Calculated properties

- hydroxylated monoclinic HfO2(-111) surface with terminal and bridging OH densities of 2.3 and 2.3 nm⁻², respectively, reaction O-Hf(NMe2)3* → O-HfH(NMe2)2* + MeN=CH2 (β-hydride elimination; following O-H* + Hf(NMe2)4 → O-Hf(NMe2)3* + HNMe2; the grafted Hf is bonded to two O of the surface), 1.31 nm² surface cell: r2SCAN+rVV10 (remark: the saddle may be that of another motion) transition-state Bader charge of the reacting Hf atom 2.47 e, transition-state Bader charge of the reacting N atom -1.31 e, transition-state Bader charge of the reacting C atom 0.76 e, transition-state Bader charge of the reacting H atom -0.55 e
- bare W(110), reaction HfCl4 → HfCl3* + Cl* at a full inhibitor layer of acetylacetone (enol) (bound by Hacac → C5H7O2* + ½ H2; 2.7 per nm²), less one molecule per cell,, 1.48 nm² cell: r2SCAN+rVV10 transition-state Bader charge of the reacting Hf atom 1.88 e, transition-state Bader charge of the reacting Cl atom -0.67 e
- α-cristobalite SiO2(101) with 4.9 single silanols per nm², reaction O-HfCl3* + H2Se → O-HfCl2(SeH)* + HCl (co-reactant's ligand exchange; following O-H* + HfCl4 → O-HfCl3* + HCl; the grafted Hf is bonded to one O and one OH of the surface), 1.63 nm² cell: r2SCAN+rVV10 transition-state Bader charge of the reacting Hf atom 2.50 e, transition-state Bader charge of the reacting Cl atom -0.48 e, transition-state Bader charge of the reacting Se atom -0.37 e, transition-state Bader charge of the reacting H atom 0.32 e